C<sub>7</sub>H<sub>10</sub>N<sub>6</sub>O<sub>8</sub>S in P-1, No. 2; DFT-HSE06; calculated energy band gap: 2.62 eV
Fe3Pt in Fm-3m; DFT-r2SCAN; unscreened intraband plasma energy: 6.28 eV; lowest bulk plasmon energy: 14.69 eV; −ε<sub>1</sub>/ε<sub>2</sub> at 633 nm: 0.63; solar absorptance of an opaque sample: 32 %; VLT (10 nm film): 24 %; mean imaginary part of the interband dielectric function from 800 to 2500 nm: 45
BaAgVTe3 in P21/m; r2SCAN+rVV10; volume per atom: 28.9 Å3/atom
C<sub>12</sub>H<sub>10</sub>N<sub>2</sub>NiO<sub>4</sub> in C2/c, No. 15; r2SCAN+rVV10; energy above the convex hull: 190 meV/atom; atomization energy per atom: 5.20 eV per atom; ρ: 1.60 g/cm^3